DFT results

formula, method, remark, activation barrier from the adsorbed reactant [eV]
elementary step CCHCHCHCHO* + * → CCHCHCHCO* + H* on Ni(111), r²SCAN+rVV10//rev-vdW-DF2, the same calculation in rev-vdW-DF2 missed its lab check, 0.67
"loss of the CH3C(O)CHC(CH2)O ligand from Mo(CH3C(O)CHC(CH2)O)* to the Mo(111) surface, leaving Mo*", r²SCAN+rVV10//rev-vdW-DF2, "the same calculation in rev-vdW-DF2 missed its lab check; the barrier may be far too high, as the path may not begin at the reactant's lowest pose", 0.38